Computed values

Within transition-state theory on r2SCAN+rVV10, the reaction Hf(NMe2)4 → C8H23HfN4* + H* (by C-H scission; Hf(NMe2)4 = tetrakis(dimethylamido)hafnium) at a full inhibitor layer of imidazole (bound by imidazole → C3H3N2* + ½ H2; 6.1 per nm²) on bare W(110) (1.48 nm² cell, gas at 10 Pa) (remark: not checked against measurements; from a constrained structure, not a true saddle; the inhibitors move aside, over an unknown barrier; with estimated vibrations) is found to have a log10(A / s⁻¹) for the reaction from the adsorbed state at 250 °C of 8.5 and a log10 of the first-order rate constant for reaction of the adsorbed species, in s⁻¹, at 250 °C of -20.7.